DFT results

Co₃Fe₆Ni [Amm2]
functional: r2SCAN meta-GGA
remark: doubtful: the cell and its end members may not have kept one structure
Fe₃Co₂–Fe₃Ni₂ mixing energy (Fmmm endmembers as reference): 30.09 meV per atom